| Formula | Symmetry | Case | observed | Functional | Remark | Result |
|---|---|---|---|---|---|---|
| Ag3Mn2F7 | Amm2 | - | - | r2SCAN+U | - | volume 14.2 Å³/atom |
| Bi2HgTe4 | P3m1 | - | - | r2SCAN+rVV10 | - | volume 34.9 Å³/atom |
| Pd2HgSb2 | P2_1/m | spin-paired calculation | - | r2SCAN+rVV10 | - | volume 21.6 Å³/atom |
| Ra3PbO | Pm-3m | - | - | DFT-HSE06 | - | calculated band gap 0.00 eV |
| vacancy-ordered double perovskite Cs2ZrI6 | - | - | - | DFT-PBE | - | net magnetic moment 0.00 μB/atom |
| TiCoH6 | F-43m | - | - | DFT-r2SCAN | - | formation energy -0.12 eV/atom |
| Ba2PdBr2 | P-3m1 | - | - | optB86b-vdW | - | net magnetic moment 0.00 μB/atom |
| NaLu2PS2 | R-3m | - | - | DD-r2SCANH with spin-orbit coupling | - | excess of the least direct gap over the band gap by DD-r2SCANH 1.17 eV |
| LaLu3IrAu3 | Pm | - | - | DFT-r2SCAN | - | shear modulus 28 GPa; Young's modulus 75 GPa |
| TlRh2SbO6 | R-3 | - | - | r2SCAN+rVV10 | - | volume 16.0 Å³/atom |
| Ti2TeCl4 | C2/c | - | - | r2SCAN+U+rVV10 | - | formation energy -1.54 eV/atom |
| LiOH·3H2O | P1 | - | - | r2SCAN+D4 | - | volume 6.7 Å³/atom |
| K2ThO3 | C2/c | - | - | DFT-PBE | - | volume 18.4 Å³/atom |
| Ho2Au | I4/mmm | - | - | DFT-r2SCAN | 4f moments left out; the magnetic order is undecided | net magnetic moment 0.00 μB/atom |
| Cs2MnSnTe4 | I-42m | - | - | DFT-r2SCAN | - | density 4.95 g/cm³; energy above competing phases 16 meV/atom; cohesive energy 2.94 eV/atom |
| LuCo4P3 | P4/mmm | - | - | DFT-PBE | - | formation energy -0.83 eV/atom |
| LiNiO2 | P-1 | - | - | r2SCAN+U | - | largest atomic moment 1.17 μB |
| hexagonal K3As | - | - | - | DFT-PBE | - | calculated least direct gap 0.17 eV |
| La2MnO2Cl4 | P-4m2 | - | - | r2SCAN+rVV10 | - | largest atomic moment 4.26 μB; magnetisation 0.00 T; lead of parallel spins over the best other order -63 meV per magnetic atom |
| Li5Sn2 | R-3m | - | formation enthalpy -282 kJ/mol (δ) | the RPA on formation and cohesion (on PBEsol's orbitals) | from white Sn | formation energy by the RPA -0.44 eV per atom |
| KMg(CO3)(HCO3)·H2O | P1 | - | - | PBE0 | - | volume 10.4 Å³/atom |
| RbCrF3 | Cmcm | - | - | r2SCAN+U | - | net magnetic moment 0.00 μB/atom |
| LiAlS2 | P4_12_12 | - | - | DFT-r2SCAN | - | volume 20.5 Å³/atom |
| BaSrMnGaO5 | Cm | - | - | r2SCAN+U+rVV10 | - | largest atomic moment 3.30 μB; magnetisation 0.00 T; lead of parallel spins over the best other order -14 meV per magnetic atom |
| Na5Cr3O8 | C2 | - | - | r2SCAN+U | - | formation energy -2.01 eV/atom |
| Bi2Sn2Ge5Te10 | R3m | - | - | DFT-HSE06 | - | calculated least direct gap 0.51 eV |
| AgInSn2S6 | P-31m | - | - | DFT-HSE06 | - | formation energy -0.43 eV/atom |
| NbSBr | R3m | - | - | r2SCAN+rVV10 | - | volume 22.3 Å³/atom |
| VBr3 | C2/c | - | VBr3 (R-3): density 4.41 g/cm³ (X-ray density) | DFT-HSE06 | - | calculated least direct gap 2.78 eV; density 3.34 g/cm³ |
| CoPdZn2 | Fm-3m | - | - | DFT-PBEsol | the magnetic order is undecided | largest atomic moment 0.13 μB; magnetisation 0.02 T; size of the spin polarisation at Fermi level 27 %; lead of parallel spins over the best other order 0.0 meV per magnetic atom |
| β-PbO | Pbcm | - | bulk modulus 22.7 GPa (massicot, single crystal, isothermal, single-crystal XRD compression) | r2SCAN+rVV10 | - | bulk modulus 29 GPa |
| rock-salt NaF | - | element: Na | - | DFT-r2SCAN | - | mean binding energy of Na in the voids -0.50 eV per atom; mean voltage on filling with Na -0.50 V; swelling on filling with Na 194.2 %; energy above rivals once filled with Na 165 meV per atom |